DFT results

| formula | symmetry | case | functional | vacuum work function [eV] |
|---|---|---|---|---|
| Bi3Ca5O12 (0001) | #189 | outermost layer Bi3O6, subsurface Ca5O6 | DFT (r2SCAN) | 5.40 |
| Ba3Ge5 | Cmcm | (001) surface, ending in Ge over BaGe3 | DFT (r2SCAN) | 3.91 |